First-principles data

| Compound | Symmetry | Case | Theory | Remark | ΔE_sub [eV] |
|---|---|---|---|---|---|
| P4 Pa3 | I4̄3d | chlorine substituting for phosphorus (Cl_{P}), 1 of 16 replaced | r²SCAN | - | 0.11 |
| Hg2 S5 Se3 Zn6 | P3m1 | phosphorus substituting for sulfur (P_{S}) (site 4 of 5), 1 of 15 replaced | r²SCAN | - | 2.30 |
| TaAs (tantalum monoarsenide) | I4₁md | antimony substituting for tantalum (Sb_{Ta}), 1 of 18 replaced | GGA-PBEsol | - | 4.12 |
| Al1 In1 Ni2 Pd2 Ti2 | P4̄m2 | iron substituting for palladium (Fe_{Pd}), 1 of 8 replaced | r²SCAN+rVV10 | - | 1.09 |
| Al2 La2 Pd1 | C2/m | nickel substituting for aluminum (Ni_{Al}) (4-fold site), 1 of 12 replaced | GGA-PBEsol | - | 0.70 |
| Al2 As3 Ga3 P2 | Cm | silicon substituting for aluminum (Si_{Al}) (site 2 of 2), 1 of 6 replaced | PBEsol+D3 | doubtful: it includes the strain energy of another functional's geometry | 1.57 |
| Ga3 Ir4 Ni1 Y2 | C222 | iron substituting for iridium (Fe_{Ir}) (site 1 of 3), 1 of 12 replaced | GGA-PBEsol | - | 0.77 |
| defect chalcopyrite zinc selenogallate | - | bismuth substituting for zinc (Bi_{Zn}), 1 of 5 replaced | HSE | - | 3.11 |
| CsCl-type ruthenium monosilicide | Pm3̄m | lead substituting for silicon (Pb_{Si}), 1 of 16 replaced | GGA-PBEsol | - | 4.07 |
| Sr2Au5Al5 | Pmmm | Ag substituting for Au (next to 6 Al), 1 in 10 | MACE-MPA-0 (machine-learned potential) | - | 0.68 |
| FeSn₂ (iron distannide) | Fmmm | cadmium substituting for tin (Cd_{Sn}) (site 2 of 2), 1 of 24 replaced | DFT-LDA | doubtful: it includes the strain energy of another functional's geometry | 0.36 |
| Mg2InCr3S8 | R-3m | Cl substituting for S (next to 3 Cr and 1 Mg), 1 in 16 | TM | not the ground state; doubtful: it includes the strain energy of another functional's geometry | 0.33 |
| Al1 As3 In2 | C222₁ | germanium substituting for arsenic (Ge_{As}) (next to 2 Al and 2 In), 1 of 12 replaced | r²SCAN | - | 1.76 |
| Ag3 Al1 Ca2 Sn4 | C222 | lead substituting for tin (Pb_{Sn}) (site 3 of 3), 1 of 12 replaced | GGA-PBEsol | - | 0.57 |
| Al2 As3 Ga2 P1 | Fmm2 | tellurium substituting for arsenic (Te_{As}) (site 1 of 2), 1 of 12 replaced | HSE | - | 1.41 |
| orthorhombic lanthanum gallium oxide | - | praseodymium substituting for lanthanum (Pr_{La}), 1 of 8 replaced | GGA-PBEsol | - | 0.54 |
| Hf5 Te4 | I4/m | chlorine substituting for tellurium (Cl_{Te}), 1 of 12 replaced | r²SCAN | - | 0.55 |
| Al1 Cu2 Se4 Zn1 | I4̄2m | lead substituting for aluminum (Pb_{Al}), 1 of 4 replaced | r²SCAN+rVV10+SOC | - | 1.93 |
| cubic dimagnesium silicide | - | gallium substituting for magnesium (Ga_{Mg}), 1 of 16 replaced | GGA-PBEsol | doubtful | 0.59 |
| ilmenite-type CuVO₃ | R3̄ | zirconium substituting for copper (Zr_{Cu}), 1 of 8 replaced | r²SCAN | - | -6.10 |
| ZnTe | F-43m | Ru substituting for Zn, 1 in 16 | GGA-PBEsol | - | 3.08 |
| In2 S1 Se3 Zn1 | P1 | bromine substituting for selenium (Br_{Se}) (site 2 of 3), 1 of 15 replaced | GGA-PBEsol | - | 0.67 |
| Hg1 S2 Zn1 | P4̄m2 | chlorine substituting for sulfur (Cl_{S}), 1 of 16 replaced | r²SCAN+rVV10 | - | 0.49 |
| Mg₂SiO₄ (dimagnesium silicate) | Cmc2₁ | tungsten substituting for silicon (W_{Si}), 1 of 10 replaced | mBEEF | doubtful: it includes the strain energy of another functional's geometry | 4.13 |
| Mg1 Pt2 | I4₁/amd | zinc substituting for magnesium (Zn_{Mg}), 1 of 8 replaced | r²SCAN+rVV10 | - | 0.77 |
| Ge1 Hf2 N1 | P6₃/mmc | oxygen substituting for nitrogen (O_{N}), 1 of 8 replaced | r²SCAN | - | -0.57 |
| ScMnNi4 | F-43m | Cu substituting for Ni, 1 in 16 | r²SCAN | - | 0.28 |
| Pb6SSe2Te3 | P3m1 | Sb substituting for Pb (site 1 of 6), 1 in 18 | r²SCAN+rVV10 | - | 1.73 |
| Hf3 Ni1 Si3 | C2/m | cobalt substituting for nickel (Co_{Ni}), 1 of 6 replaced | HSE | doubtful: it includes the strain energy of another functional's geometry | 0.80 |
| Cd2Zn3SSe4 | R3m | In substituting for Cd (next to 3 S and 1 Se), 1 in 8 | DFT-LDA | doubtful: it includes the strain energy of another functional's geometry | 0.89 |
| B2 Ba1 Rh3 | P6/mmm | nickel substituting for rhodium (Ni_{Rh}), 1 of 18 replaced | vdW-DF2 | doubtful: it includes the strain energy of another functional's geometry | 0.92 |
| Ba1 Ir2 Sn2 | Cmme | aluminum substituting for tin (Al_{Sn}) (4-fold site), 1 of 12 replaced | GGA-PBEsol | - | -0.27 |